DFT results

At the DFT-r2SCAN level, HfPtSSe<sub>3</sub> [No. 156] (remark: doubtful: it includes the strain energy of another functional's geometry) shows a formation energy per atom of -1.06 eV/atom.

At the PET-OMat-S (machine-learned potential) level, ZrMnAuIn [P4mm] shows a formation energy per atom of -0.20 eV/atom.

According to PET-OMat-S (machine-learned potential), TaNb<sub>4</sub>C<sub>5</sub> [No. 166] has a formation energy per atom of -0.55 eV/atom.

According to PET-MAD-S 1.6+D3(BJ) (machine-learned potential), WMoTe<sub>4</sub> [No. 187] has a formation energy per atom of -0.20 eV/atom.

According to DFT (LDA), PbCaF<sub>4</sub> [No. 166] (remark: doubtful: it includes the strain energy of another functional's geometry) has a formation energy per atom of -3.30 eV/atom.

According to DFT-PBE, V<sub>5</sub>B<sub>2</sub>As [No. 140] has a formation energy per atom of -0.70 eV/atom.

At the SevenNet-0 (machine-learned potential) level, BaSrZrPbO6 [Pmmm] shows a formation energy per atom of -2.47 eV/atom.

According to DFT-r2SCAN, Pb<sub>2</sub>TiRuO<sub>6</sub> [No. 123] (remark: doubtful) has a formation energy per atom of -1.82 eV/atom.